When the (100) surface plane of Pd4Ge (Cmmm, no. 65) (6.0 Å film) is calculated with DFT-r2SCAN, the work function φ is 4.80 eV.
We ran DFT-r2SCAN on the (10-10) surface plane of BaZrO3 (R-3c, no. 167) (5.1 Å film) and found that its surface energy σ is 1.30 J/m^2.
We ran rev-vdW-DF2 on a Br_Se center (site 3 of 5) in NbMo3S3Se5 (Cm, no. 8) (1 in 10) (remark: doubtful: it includes the strain energy of another functional's geometry) and found that its substitutional energy is 0.48 eV.
We ran DFT-PBEsol on a neutral V_Mg center (site 3 of 3) in Mg6LaCu2 (P4/mmm, no. 123) (72-atom cell) and found that its electronic density of states near the Fermi level (within about 0.4 eV) is 0.571 states/eV per atom.
As measured, Ga2S3 (Cc) has a formation enthalpy of -122.8 kcal/mol (298 K). We ran r²SCAN+rVV10 on hexagonal Ga2S3 and found that its formation energy from the elements is -0.88 eV atom⁻¹.
When Be substituting for Cd in wurtzite CdTe (P63mc) (1 in 18) is calculated with DFT-r2SCAN, the substitutional energy is 0.51 eV.
We ran optB88-vdW on a Si_In center (site 2 of 2) in In3GaAs4 (Pmm2, no. 25) (1 in 12) (remark: doubtful: it includes the strain energy of another functional's geometry) and found that its substitutional energy is 1.06 eV.
We ran HSE12s on La3NdS4F4 (I4mm, no. 107) (remark: doubtful: it includes the strain energy of another functional's geometry) and found that its ΔE_mix vs. P4/nmm NdSF and P4/nmm LaSF is 3.288 meV atom⁻¹.
We ran DFT-HSE06 on Sr2CaTcO6 (I4/m) and found that its computed VBM–CBM gap is 0.00 eV.
We ran PET-OMAD-S (machine-learned potential) on a Nb_Ti center in a sheet of TiPtSe4 (1 in 6) and found that its substitutional energy is 0.92 eV.
We ran optB88-vdW on Ag7Cu2 (C2/m, no. 12) and found that its electronic density of states near the Fermi level (within about 0.4 eV) is 0.273 states/eV per atom.
When a (10-10)-oriented film of Hf2Ni4ZnIn (about 7 Å thick) is calculated with DFT-HSE06, the computed VBM–CBM gap is 0.00 eV.
When the (10-10) surface plane of ZrIrAs (P-62m, no. 189) (11.4 Å film) is calculated with DFT-r2SCAN (remark: doubtful: it includes the strain energy of another functional's geometry), the surface energy σ is 1.72 J/m^2.
When a neutral V_Rh center (site 2 of 4) in Mg3LaRh8 (Cm, no. 8) (36-atom cell) is calculated with DFT-PBEsol, the electronic density of states near the Fermi level (within about 0.4 eV) is 0.914 states/eV per atom.
We ran r²SCAN+D3(BJ) on a two-dimensional structure of InGeTe3 (P-31m, no. 162) (4 layers) (remark: doubtful) and found that its average electron effective mass is 0.46 m_0.
When BaAgSn6 (P4/mmm, no. 123) is calculated with DFT-PBEsol, the volume per atom is 29.5 Å^3/atom.
We ran optPBE-vdW on a Mo_Hf center (13-fold site) in Hf6CoGa2 (P-62m, no. 189) (16.7% Mo) and found that its electronic density of states near the Fermi level (within about 0.4 eV) is 0.963 states/eV per atom.
When a neutral Xe_i center in Ga2AlTe3 (C2/m, no. 12) (36-atom cell) is calculated with DSH, the computed maximum bandgap in the neighbourhood of the Fermi energy is 1.315 eV and the computed energy separation between the highest filled and lowest empty states is 1.315 eV.
When Hf5CrN6 (P2/m, no. 10) is calculated with DFT-PBEsol, the a-axis lattice constant is 5.432 Å, the b is 3.152 Å and the cell length c is 7.684 Å.
We ran DFT-PBEsol on Zr8Au (I4/mmm, no. 139) and found that its electronic density of states near the Fermi level (within about 0.2 eV) is 1.324 states/eV per atom.
We ran MS1 on the (001) surface plane of MoNi2 (Cmcm, no. 63) (4.2 Å film) (remark: doubtful: it includes the strain energy of another functional's geometry) and found that its surface energy σ is 2.38 J/m^2.
When the (100) surface plane of MgMnCu2S4 (I-42m, no. 121) (5.3 Å film) is calculated with DFT-HSE06 (remark: doubtful: it includes the strain energy of another functional's geometry), the surface energy σ is 0.86 J/m^2.
We ran DFT-HSE06 on an As_Se center (next to 4 Mg) in Mg2HgZn2Se5 (I-4m2, no. 119) (1 in 25) and found that its substitutional energy is 3.39 eV.
We ran MACE-MPA-0 (machine-learned potential) on the (100) surface plane of MgCd2Hg2Se5 (I-4m2, no. 119) (6.5 Å film) and found that its surface energy σ is 0.25 J/m^2.
When Pd6AlCd (P4/mmm, no. 123) is calculated with RPA@r²SCAN (remark: doubtful: the cell and its end members may not have kept one structure), the ΔE_mix vs. Pm-3m Pd3Cd and Pm-3m Pd3Al is 6.609 meV atom⁻¹.
When a neutral H_i center in Pt2B (Fddd, no. 70) (24-atom cell, B-rich) is calculated with r²SCAN-L (remark: doubtful: it includes the strain energy of another functional's geometry), the defect formation energy is 0.62 eV.
As measured, MoTe2 (P63/mmc) has an ionisation energy of 4.9 eV ((0001) face, photoemission). We ran rVV10 on a two-dimensional structure of MoTe2 (P6_3mc, no. 186) (1 layer) and found that its ionization potential (IP) is 5.01 eV.
When In2Al3P2As3 (C2, no. 5) is calculated with DFT-PBEsol, the direction-averaged hole mass mh (harmonic mean) is 0.214 m_0, the arithmetic mean of the Voigt and Reuss shear moduli is 36.22 GPa, the E_VRH is 92.80 GPa, the isotropic Poisson ratio (VRH) is 0.281 and the Vickers hardness predicted by an empirical model is 5.469 GPa.
We ran DFT (LDA) on the (100) surface of Y5SbBi4 (Immm) (8.8 Å film) and found that its electronic density of states near the Fermi level (within about 0.2 eV) is 0.249 states/eV per atom.
When V2Se5 (Pmmn, no. 59) is calculated with DFT (LDA) (remark: doubtful: it includes the strain energy of another functional's geometry), the formation energy from the elements is -0.24 eV atom⁻¹.
When a Br_Cl center (2-fold site) in H4CdCN2OCl2 (P-1, no. 2) (1 in 8) is calculated with DD-RSH-CAM, the computed maximum bandgap in the neighbourhood of the Fermi energy is 7.276 eV and the computed energy separation between the highest filled and lowest empty states is 7.276 eV.
When the (100) surface plane of LaRuPdSi2 (I-4m2, no. 119) (12.3 Å film) is calculated with vdW-DF2 (remark: doubtful: it includes the strain energy of another functional's geometry), the surface energy σ is 1.20 J/m^2.